crystal & space group & case & method & work function Φ [eV] \\
\hline
TlYbS2 & R-3m & (10-11) surface, ending in half a plane of Tl over S & DFT-r2SCAN & 4.96 \\
V$_4$Al$_{23}$(0001) slab & #194 & 4 Al termination above 3 Al & DFT-r2SCAN & 4.43 \\